{"compound": "tetragonal C1 In1 Ir1 Ni2", "space_group": "P4/mmm, no. 123", "method": "LDA", "near-Fermi-level density of states (DOS, window half-width ≈ 0.4 eV) [states/eV per atom]": 0.505}
{"compound": "trigonal Mg1 Pt2 Si2 Y1", "space_group": "P-3m1, no. 164", "method": "MS-PBEl", "remark": "doubtful: it includes the strain energy of another functional's geometry", "formation energy [eV per atom]": -0.95}
{"compound": "NiCu3Mg2", "space_group": "P-3m1", "method": "PET-OMat-S (machine-learned potential)", "compression modulus [GPa]": 86}
{"compound": "trigonal Co1 La1 O6 Po1", "space_group": "P312, no. 149", "method": "PBEsol", "average electron effective mass [m₀]": 1.34}